Calculated properties

[Ba(C2H7O7P2)(H2O)6]⁺ in aqueous solution, dodecahedral, singlet, ligand bound by 2 phosphoryl O, protonated at alcohol O and phosphoryl O ×3; ligand, in any protonation state: 1-hydroxyethane-1,1-diphosphonate by B3LYP-D4/C-PCM with no outer waters => harmonic wavenumber of the highest-frequency mode 3851 cm⁻¹
Q³ α-cristobalite SiO2(101) surface (4.9 SiOH nm⁻²), band of the twist of CH2 bonded to C and N (mixed with the rock of CH3 bonded to C; one mode per cell) at the reacting site after the step O-SiMe3* + SiH2(NEt2)2 → O-SiH2(NEt2)* + SiMe3(NEt2) (earlier: SiMe3(NMe2) binds at O-H and loses NMe2 as HNMe2), slab model with a cell area of 1.6 nm² by rev-vdW-DF2 (remark: not checked against measurements; the product may have lower forms) => out-of-plane IR intensity per cell 1.1 km/mol
wurtzite AlN (P63mc), Co on Al's site, net spin 4 μB at charge 0 and 3 μB at charge -1 by HISS (remark: such values missed their lab check) => photoluminescence linewidth at 0 K for recombination of a conduction-band electron with the defect in charge state 0 0.60 eV, PL band width W(0 K) for hole capture by the -1 state 0.59 eV
second transition state in the aqueous cleavage of the Si-Si bond of SiH2-Si on an edge of a ten-atom cage cut from silicon and capped with H, as on a (100) face (a cluster model of silicon) by water (helped by H3PO4), 3 further explicit waters, etchant at 1 mol/L, direct path with no adduct; at this point: 2 H transfers by ωB97M-V/SMD//B3LYP-D4 => IAO atomic charge at the Si centre 0.86 e, IAO-derived partial atomic charge on the Si being displaced -0.23 e
interstitial O near the interface of Hf0.5Zr0.5O2/SiO2 on Si(001), 0.9 Å into the amorphous SiO2 from interface 1, the upper (001) face of Si against SiO2, bonded to 2 Si at charge +1, bonded to 2 Si at charge -2 by HSE06 (remark: one site in one model; a metastable level; its rebonding leaves an atom further out short of a bond; the defect moves or rebonds away from this site; not converged with the cell's size; this method missed its lab check) => energy of the +1/0 charge transition level above the valence-band maximum of silicon 0.05 eV, energy from the +1/0 defect level up to the conduction band minimum of silicon 1.07 eV, defect level (+1/0) above EV of a-SiO2 3.95 eV, EC − Et (+1/0, a-SiO2) 3.52 eV, defect level (+1/0) above EV of a-Hf0.5Zr0.5O2 3.16 eV, EC − Et (+1/0, a-Hf0.5Zr0.5O2) 2.15 eV
zincblende BN, S-C pair (S_N–C_B), charge +1, spin 1/2, about C3v symmetry, nucleus: B with 3 N at 1.53 to 1.54 Å and 1 S at 1.77 Å, 3.08 Å from the atom with the most spin, mean of 3 alike by DD-PBE0 on HSE06 geometries => isotropic hyperfine parameter a for ¹¹B -6.57 MHz, ¹¹B anisotropic hyperfine constant b (A∥ = a + 2b) -0.47 MHz, ¹¹B quadrupolar coupling constant CQ 0.65 MHz, spin density integrated over the atom's Voronoi cell 0.007 electrons
monoclinic ZrO2 (P21/c), Cl on O's site next to Ga on Zr's site, charge -1, spin 1/2, on the O site with 3 Zr at a mean 2.09 Å, about C1 symmetry, nucleus: Zr with 7 O at 2.03 to 2.32 Å, 3.97 Å from the atom with the most spin by r2SCAN on HSE06 geometries (remark: not checked against measurements; this charge is never the stable one) => ⁹¹Zr nuclear quadrupole coupling constant (NQCC) -30.6 MHz
P21/c Hf0.5Zr0.5O2 with 3.12% of the cations replaced by Ga and 3.12% by P, 0 GPa, Hf15Zr15GaPO64 quasirandom supercell, single configuration by HSE06 (remark: not checked against measurements) => smallest of the three pseudocubic lattice parameters 5.127 Å, middle pseudocubic lattice parameter 5.161 Å, longest edge of the pseudocubic cell 5.350 Å
amorphous GaZnO_x (Ga/Zn = 1/5), O atom (bonded to 1 Ga and 3 Zn at 1.84 to 2.15 Å), defect-free, melt-quenched sample 4 by LAK on r2SCAN geometries (remark: such values missed their lab check; a learned potential made the glass) => C_Q (e²qQ/h) of ¹⁷O -2.56 MHz
non-crystalline In2O3, In atom (bonded to 5 O at 2.05 to 2.23 Å), defect-free, melt-quenched sample 7 by r2SCAN with semicore states (remark: such values missed their lab check, which had only other elements; a learned potential made the glass) => quadrupole coupling constant C_Q of ¹¹⁵In 330 MHz
Zn substituting for Ni at the Σ9 (221)[1-10] symmetric tilt grain boundary in CsCl-type NiAl, 1.35 solute atoms per nm² by PBEsol (remark: not checked against measurements; a lower structure may exist) => segregation energy relative to the equivalent site in bulk NiAl (negative if bound), most stable site -0.76 eV
Si(100)-(2×1), with one H on each dimer atom, band of the C-C stretch of CH bonded to two C and Ru (mixed with the bend of CH bonded to two C and Ru; the 3rd highest in wavenumber of 3 such; 2 modes per cell) at the reacting site after the step Si-H* + Ru(EtCp)(dmpd) → Si-Ru(EtCp)* + Hdmpd (dmpd = 2,4-dimethylpentadienyl), 1.2 nm² cell by PBEsol (remark: the product may have lower forms) => average bond length for the stretching mode 1.442 Å
ZrHfO4 (No. 7), W-Si pair (W_Hf–Si_Hf), polar orthorhombic phase, Hf and Zr in alternate (001) planes, charge 0, spin 1, about C1 symmetry, nucleus: Hf with 7 O at 2.03 to 2.30 Å, 3.74 Å from the atom with the most spin by PBEsol on HSE06 geometries (remark: hardly checked against measurements for such a metal; the isotropic part lacks core polarization) => Hf-177 isotropic HFCC 3.56 MHz, axial part (A∥ − A_iso)/2 of the ¹⁷⁷Hf hyperfine tensor 0.36 MHz
two GaSe-type In2SeTe layers, Se-In-In-Te (from the bottom) on Te-In-In-Se (from the bottom), AbbA BccB stacked, bottom-up stacking notation, uppercase anions by LDA (remark: not checked against measurements) => VBM relative to the vacuum level above -5.348 eV, conduction band edge Ec relative to the vacuum level on the upper side -4.486 eV
an extra Ge atom in amorphous Ta3N5, charge +4, Fermi level at mid-gap, mean over cells' lowest sites by HSE06 on r2SCAN geometries (remark: not checked against measurements; a learned potential made the glass) => solution energy relative to an isolated Ge atom -5.75 eV
bare molybdenum (110) substrate, band of the antisymmetric deformation of CH3 bonded to Si (2 modes per cell) at the reacting site after the step SiHMe3 → SiMe3* + H*, slab model with a cell area of 1.1 nm² by PBEsol (remark: not checked against measurements; the product may have lower forms) => out-of-plane IR intensity per cell 0.6 km/mol
SiCl3* dissociation to SiCl2* + Cl* on the (100) face of Ni-terminated δ-Ni2Si, axes chosen so that b < a < c, carrying 13.4 Si per nm², periodic surface cell of 1.05 square nanometres by rev-vdW-DF2 (remark: this method missed its lab check on clean surfaces' barriers; the barrier may be too high, as the path starts above the reactants' lowest state; the saddle has no imaginary mode on a rigid slab; the surface itself rearranges) => difference in gas-referenced transition-state energy between the covered and clean surfaces (covered − clean) 0.80 eV
wurtzite AlN with Mg on 16.7% of the cation sites and Hf on 16.7% of the cation sites, (0001) film at -3% biaxial strain, one quasi-random Al32Mg8Hf8N48 cell, uniform polarization reversal through the layered hexagonal structure by r2SCAN (remark: the same calculation in r2SCAN+rVV10 missed its lab check; real films switch at far lower fields) => intrinsic coercive field for forward switching, from the steepest slope of the energy path 38.3 MV/cm, Ec,int from the path's maximum slope, backward direction 38.0 MV/cm
CH3CH2OH* → CH2CH2OH* + H* on Rh(111) already carrying 9.9 × 10¹⁴ F adatoms/cm², periodic surface cell of 1.01 square nanometres by harmonic transition-state theory on r2SCAN+rVV10//rev-vdW-DF2 (remark: the same calculation in rev-vdW-DF2 missed its lab check on clean surfaces' barriers; any barrier to entering the layer is left out; the slab's lower magnetic state isn't used) => decadic logarithm of the reactive sticking coefficient at 300 °C in the absence of blocking by the layer 0.0
hydroxyl-covered monoclinic HfO2(001) with 7.6 bridged OH groups per nm², band of the bend of OH bonded to two Hf (the highest in wavenumber of 5 such; one mode per cell) at the reacting site after the step O-H* + (O)2HfCl2* → (O)3HfCl* + HCl (earlier: HfCl4 binds at O-H and loses Cl as HCl, then the grafted group loses Cl as HCl to another O-H; one surface proton had also moved), slab model with a cell area of 1.1 nm² by rev-vdW-DF2 (remark: not checked against measurements; the product may have lower forms) => out-of-plane IR intensity per cell 0.0 km/mol
one F atom replacing one O atom in amorphous In-Zn oxide (In:Zn atomic ratio 1:5), at an O position whose bonds measured 2.00 and 2.11 Å to Zn and 2.15 and 2.21 Å to In before the defect was created by r2SCAN (remark: a learned potential made the glass; not checked against measurements; one site in one model) => Fermi level, counted upwards from the conduction band minimum, at which the ion takes two electrons and parts into a neutral O vacancy and a distant ion (charge +1) 0.90 eV
a 2-atom Co cluster on bare InP(110), lowest form found, including any reaction with the surface by r2SCAN+rVV10 (remark: this method missed its lab check; an atom lies within the surface; it reacts with the surface, and a lower structure may well be missing) => Eb = [n E_adatom/slab − E_cluster/slab − (n − 1) E_slab]/n 0.20 eV
hydroxyl-covered wurtzite-type ZnO(0001) bearing 5.6 bridge-bonded OH groups per square nanometer, surface O atom (bonded to 3 Zn, and to In of the adsorbate; 0.1 Å below the adsorbate-free surface's top heavy atom) beside the adsorbed product of the step O-H* + InEt3 → O-InEt2* + C2H6, areal coverage of 0.92 per square nanometer by r2SCAN ΔSCF on r2SCAN+rVV10 geometries (remark: its lab check passed, but had no case like this; the slab has an unscreened polarization field; the product may have lower forms) => final-state contribution to the O 1s core-level shift relative to the substrate peak -0.14 eV
alpha-Al2O3 (R-3c), Si on Al's site next to Si on Al's site, charge -1, spin 1/2, about C3 symmetry by PBEsol on HSE06 geometries (remark: this charge is never the stable one) => spin population summed over all Al atoms 0.07 electrons, spin population summed over all O atoms 0.44 electrons, spin population summed over all Si atoms 0.49 electrons